Computed values

[r²SCAN+rVV10] shorted metal-ferroelectric-metal structure of Pca2_1 Hf0.5Zr0.5O2(001) with Ti-terminated TiN(111) as top and bottom electrodes, 8 cation planes thick, ordered alloy, rock-salt TiN strained to fit the film, single domain, polarization counted from cubic fluorite, with Sn in place of all the outermost cations at its top interface, polarized toward the top interface, at the interface that the polarization points away from (remark: not checked against measurements; an interface reacted): areal density of contacts from the film's O to the electrode's Ti = 22.7 per nm², shortest length of contacts from the film's O to the electrode's Ti = 2.07 Å, mean length of contacts from the film's O to the electrode's Ti = 2.15 Å, areal density of contacts from the film's Zr to the electrode's Ti = 13.9 per nm², shortest length of contacts from the film's Zr to the electrode's Ti = 2.94 Å, mean length of contacts from the film's Zr to the electrode's Ti = 3.49 Å